DFT results

Calculations on the Si1−xGex (x = 0.65625)/Si1−xGex (x = 0.90625) heterojunction (substrate: Ge(001)) with HSE06 + SOC yield an electron barrier from the first layer into the second of 0.182 eV, a hole barrier from the first layer into the second of -0.142 eV, a computed first layer's gap of 0.737 eV and a computed second layer's gap of 0.776 eV.
With HSE06 + SOC, we obtain for the Ge/Zn0.5Cd0.25Mg0.25S0.6875Se0.3125 heterojunction (substrate: Ge(110)) (remark: this method failed a lab check: barrier for electrons) an electron barrier from the first layer into the second of -0.010 eV.